Computed values

compound; space group; case; method; result
KNaTeO3·3H2O; P31c, no. 159; -; r²SCAN+rVV10; net magnetic moment μ 0.00 μB/atom
BaAgTeF; P4/nmm, no. 129; -; r²SCANh; formation energy from the elements -2.25 eV atom⁻¹
Ba4CaGaBi2; I4/mcm; no spin; r²SCAN; formation energy from the elements -0.88 eV atom⁻¹
VOBr; Pmmn, no. 59; -; r²SCAN+rVV10; theoretical minimum direct band gap 0.87 eV
CuMn2AlSe4; P-4m2, no. 115; -; PBE; "theoretical density 4.14 g/cm³; E_hull (compound itself excluded from the hull) -5 meV per atom; E_coh 3.69 eV atom⁻¹"
PbBiO2Br; Cmcm; -; r²SCANh; net magnetic moment μ 0.00 μB/atom
ScNiBeAl; F-43m, no. 216; -; PBE; formation energy from the elements -0.42 eV atom⁻¹
CdNiTeO6; P-31c, no. 163; -; r²SCAN+U; mean atomic volume 11.7 Å3/atom
MnCoIrSi; I-4m2, no. 119; -; r²SCAN; "largest atomic magnetic moment 3.31 μB; spontaneous magnetization 0.00 T; unsigned degree of spin polarisation at EF 0.0 %; energetic preference for ferromagnetism over the lowest-lying alternative ordering -20 meV per magnetic atom"
Sr2BiOsO6; C2/m, no. 12; -; r²SCAN; "largest atomic magnetic moment 1.37 μB; spontaneous magnetization 0.00 T; energetic preference for ferromagnetism over the lowest-lying alternative ordering -38 meV per magnetic atom"
FeClF2; C222_1, no. 20; -; r²SCAN+U; "largest atomic magnetic moment 3.97 μB; spontaneous magnetization 0.00 T; energetic preference for ferromagnetism over the lowest-lying alternative ordering -117 meV per magnetic atom"
SrSO4; Pmn2_1, no. 31; -; HSE06; theoretical bandgap 7.69 eV